compound & symmetry & case & theory & remark & result \\
\hline
SnHgAg2SeS3 & Cm & - & r²SCAN with spin–orbit coupling & The undoped crystal's own electrons and holes change the coefficient by 10 μV/K or more up to 10¹⁸ per cm³ at 300 K, up to 10¹⁹ at 600 K and up to 10²⁰ at 900 K, and the second set's often at heavier doping and lower temperature too. Those values, of which some even have their sign reversed, hang on the gap, and on giving electrons and holes the same relaxation time. r2SCAN usually makes a gap too narrow. HSE06 gives these bands a gap of 0.83 eV & undoped Seebeck coefficient at 300 K in the density-of-states scattering model -331 uV/K; undoped Seebeck coefficient at 600 K in the density-of-states scattering model -153 uV/K; undoped Seebeck coefficient at 900 K in the density-of-states scattering model -101 uV/K \\
tetragonal PdO & P4$_2$/mmc & p-type transport & r²SCAN with spin–orbit coupling & The undoped crystal's own electrons and holes change the coefficient by 10 μV/K or more up to 10²¹ per cm³ at 300 K, up to 10²¹ at 600 K and up to 10²¹ at 900 K, and the second set's often at heavier doping and lower temperature too. Those values hang on the overlap, and on giving electrons and holes the same relaxation time. r2SCAN can close a real gap & S at carrier concentration 1e+18 cm⁻³ and T = 600 K 24 uV/K; S at carrier concentration 1e+19 cm⁻³ and T = 600 K 24 uV/K; S at carrier concentration 1e+20 cm⁻³ and T = 600 K 29 uV/K; S at carrier concentration 1e+21 cm⁻³ and T = 600 K 59 uV/K \\
orthorhombic GeTe & Pnma & - & r²SCAN and r²SCAN+rVV10 & - & highest LO frequency of the IR-active modes 185 cm⁻¹ \\
cubic Zn$_3$BeS$_4$ & P$\bar{4}$3m & at 300 K & DFT (r2SCAN) & - & median mean free path Λ of thermal energy carriers 160 nm; median group speed of heat-conducting phonon modes 3.1 km s⁻¹; κ-weighted median phonon relaxation time 47 ps \\
orthorhombic Mg$_2$TiGeN$_4$ & Pmn2$_1$ & p-type transport & r²SCAN with spin–orbit coupling & - & S at carrier concentration 1e+18 cm⁻³ and T = 300 K 624 uV/K; S at carrier concentration 1e+19 cm⁻³ and T = 300 K 427 uV/K; S at carrier concentration 1e+20 cm⁻³ and T = 300 K 237 uV/K; S at carrier concentration 1e+21 cm⁻³ and T = 300 K 100 uV/K \\
half-Heusler HoNiBi & - & - & hybrid DFT (HSE06) & - & undoped Seebeck coefficient at 300 K in the density-of-states scattering model 461 uV/K; undoped Seebeck coefficient at 600 K in the density-of-states scattering model 247 uV/K; undoped Seebeck coefficient at 900 K in the density-of-states scattering model 172 uV/K \\
Ga2TeSeS & #9 & at 600 kelvin & r²SCAN+rVV10 & - & lattice heat conductivity 2.0 W m-1 K-1; lattice contribution to thermal conductivity in the isotopically pure limit 2.1 W m-1 K-1; κ$_L$ at 100 nm grain size 1.4 W m-1 K-1; thermal diffusivity due to phonons 1.3 mm²/s; isochoric heat capacity per unit volume 1.54 MJ/(m³ K); heat-capacity-weighted anharmonic phonon linewidth as a percentage of frequency 2.8 \\
orthorhombic CaRuO$_4$ & Pbcn & - & r²SCAN and HSE06 & - & highest LO frequency of the IR-active modes 835 cm⁻¹ \\